compound & symmetry & functional & remark & highest zone-center phonon [cm⁻¹] \\
\hline
KGaOSe & Pmm2 & DFT (LDA) & without LO-TO splitting & 441 \\
AlCu2AuMg4 & C2/m, monoclinic & PET-OMat-S (machine-learned potential) & doubtful; without LO-TO splitting & 294 \\
Ni5Pd2Pt2 & C2/m, monoclinic & MACE-MPA-0 (machine-learned potential) & without LO-TO splitting & 229 \\
ZrRu3N4 & Cmmm & MACE-MPA-0 (machine-learned potential) & without LO-TO splitting & 448 \\